First-principles data

HSE06 + spin-orbit coupling run on BiBaO2I in Cmcm, holes in the valence band finished: highest power factor over relaxation time (300 K) = 7.9 ×10¹⁰ W/(m K² s), highest power factor over relaxation time (600 K) = 18 ×10¹⁰ W/(m K² s), highest power factor over relaxation time (900 K) = 28 ×10¹⁰ W/(m K² s)